First-principles data

C6H2F4O2 in P2_1/c, monoclinic, under 0.5 GPa / HSE06+D3 / calculated min. direct gap 4.338 eV
HgKN3O6 in R3, rhombohedral / hybrid DFT (HSE06) / calculated min. direct gap 3.811 eV
C18H12N2Se2 in C2, monoclinic / HSE06+D3(BJ) / calculated min. direct gap 3.629 eV / harmonic average of the effective mass of holes over crystal directions 2.123 m0
Ag2BaSeSiTe3 in Cmm2, orthorhombic / DD-RSH-CAM / calculated min. direct gap 1.287 eV
Ba2SnO2Te2 in P21/m / hybrid DFT (HSE06) / calculated min. direct gap 2.143 eV / median of the optical transition energies 6.072 eV
AsCu2Ga4PSe4 in C222, orthorhombic / hybrid DFT (HSE06) / calculated min. direct gap 1.100 eV
anatase O2Ti, uniaxial strain ∥ [100]: -1.5%, transverse dimensions constant / DFT (r2SCAN) / calculated min. direct gap 2.930 eV; vs observed: unstrained O2Ti (anatase, I41/amd): smallest direct gap 3.5 eV
C15H10Se2 in P-1, triclinic / DD-r2SCANH / calculated min. direct gap 2.616 eV
C6H16B2Cl4N2 in P-1, triclinic / sX-LDA / calculated min. direct gap 6.955 eV
CdSO4 in C2/c / DFT-PBEsol / calculated min. direct gap 3.459 eV
Be2MgS5Zn2 in R3m, rhombohedral, biaxially strained by -2% in the (10-10) plane / DFT (r2SCAN) / calculated min. direct gap 3.498 eV
full-Heusler Fe2GeTi in Fm-3m, cubic / DFT (r2SCAN) / calculated min. direct gap 0.540 eV
TlAlPAs in Cm, on the lattice of InAlPAs / DFT (r2SCAN) / calculated min. direct gap 0.719 eV
chalcopyrite CuGaS2 in I-42d, tetragonal, under uniaxial strain of -1% in the [110] direction / hybrid DFT (HSE06) / calculated min. direct gap 2.227 eV / energy relative to the unstrained structure 0.689 meV/atom / uniaxial stress (+ tensile, − compressive) -0.948 GPa; vs observed: unstrained CuGaS2 (chalcopyrite, I-42d): band gap 2.43 eV (300 K)
BiO6Sr2Ta in C2/m, monoclinic, lattice parameters set to Ba2BiTaO6 values / HSE06@PBE / calculated min. direct gap 3.814 eV
K3NbO4 in I-42m / DD-r2SCANH / calculated min. direct gap 7.268 eV